Simulation summary

La-Pd-Al compound LaPdAl (C2/m, no. 12) by MACE-MPA-0 (machine-learned potential) -> formation energy per atom -0.76 eV atom⁻¹